formula  functional  remark  width (standard deviation) of the distribution over sites of V_O filling energies (from half a molecule of Cl2, charge going from +2 to +1, EF = E_CBM) [eV]
Cl_O defect in a-Ga-Zn-O (Ga/Zn = 1/5)  DD-PBE0  a learned potential made the glass; not checked against measurements  0.72